Calculated properties

OH/NH-terminated β-Si$_{3}$N$_{4}$(0001) (6.0 and 6.0 nm⁻², respectively), reaction O-H* + AlMe3 → O-AlMe2* + CH4 (first ligand exchange), 1.50 nm² supercell by r2SCAN+rVV10 => d_Al–O (newly formed bond, final state) 1.73 Å
α-cristobalite SiO$_{2}$(101) surface with 4.9 single silanol groups/nm², reaction O-AlMeCl* + H2O → O-AlMe(OH)* + HCl (co-reactant's ligand exchange; following O-H* + AlMe2Cl → O-AlMeCl* + CH4; the grafted Al is bonded to one O and one OH of the surface), 1.63 nm² supercell by r2SCAN+rVV10 => d_Al–O (newly formed bond, final state) 1.74 Å
hydroxylated bixbyite In$_{2}$O$_{3}$(111) with 3.4×10¹⁴ cm⁻² bridging OH groups, reaction O-H* + AlCl3 → O-AlCl2* + HCl (first ligand exchange), 1.78 nm² surface cell by r2SCAN+rVV10 => d_Al-O (new bond, final state) 1.71 Å
Ge(100)-(2×1) with OH-Ge-Ge-H dimers, all oriented the same way along the row, reaction O-H* + AlMe2(OiPr) → O-AlMe(OiPr)* + CH4 (first ligand exchange), 1.28 nm² surface cell by r2SCAN+rVV10 => d_Al-O (new bond, final state) 1.70 Å
monoclinic ZrO$_{2}$(001) hydroxylated to 7.5 bridging OH/nm², reaction O-AlMeCl* + H2O → O-AlCl(OH)* + CH4 (co-reactant's ligand exchange; following O-H* + AlMe2Cl → O-AlMeCl* + CH4; the grafted Al is bonded to two O and one OH of the surface), 1.07 nm² supercell by r2SCAN+rVV10 => d_Al–O (newly formed bond, final state) 1.72 Å